Computed values

crystal  symmetry  case  theory  result
NbRh  Pmma  iron on the rhodium site (site 1 of 2), 1-in-12 replacement  DFT-r2SCAN  lattice constant a 13.62 Å; lattice constant b 2.844 Å; lattice constant c 4.811 Å; mean distance from the doped site to its 12 nearest neighbours 2.778 Å; change in volume per atom -0.737 %
HfWCr4  F-43m  -  DFT-PBEsol  density of states within about 0.4 eV of the Fermi level 1.076 states/eV per atom